DFT results

We ran vdW-DF-cx on Ti<sub>2</sub>Ni<sub>2</sub>In (P4/mbm) (remark: doubtful: it includes the strain energy of another functional's geometry) and found that its ΔE<sub>f</sub> is -0.43 eV atom⁻¹. We ran optB86b-vdW on LuZnGe (P6<sub>3</sub>/mmc) and found that its mean density of states in a window of roughly ±0.2 eV centred on E<sub>F</sub> is 0.480 states/eV per atom.